| compound | symmetry | system | method | calculated energy band gap [eV] |
|---|---|---|---|---|
| intermetallic NbRu₆Al₅ | Immm | - | DFT (r2SCAN) | 0.00 |
| intermetallic Pt₆Cu₅Al(010) | Cmmm | 17.6 Å thick film | hybrid DFT (HSE06) | 0.00 |
| lead cadmium tin selenide PbCdSn₂Se₄ | Cccm | - | TASK | 0.00 |
| ordered CdS₀.₂Se₀.₈(100) | I-4 | 4.8 Å thick film | vdW-DF2 | 1.59 |
| Br₂ClIn | C2 | - | HSEsol | 3.89 |
| intermetallic Sc₂Mn₃ZnCd₃ | Cm | - | hybrid DFT (HSE06) | 0.00 |
| intermetallic YSc₂Cu(110) | Cmcm | 8.5 Å thick film | vdW-DF2 | 0.00 |
| intermetallic Ba₃Au₃Ag₂(010) | Cmcm | 11.6 Å thick film | hybrid DFT (HSE06) | 0.00 |
| lanthanum aluminum silicide LaAlSi₂ | P-3m1 | (11-20) facet, 8.3 Å thick film | DFT (PBEsol) | 0.00 |
| ytterbium iron germanide YbFe₄Ge₂ | P4₂/mnm | (100) facet, 3.5 Å thick film | HSE03 | 0.00 |
| C₂GeSnTi₄(11-20) | P-6m2 | 6.2 Å thick film | DFT (r2SCAN) | 0.00 |
| magnesium ruthenium cobalt germanide MgRuCoGe | F-43m | (110) facet, 6.3 Å thick film | hybrid DFT (HSE06) | 0.00 |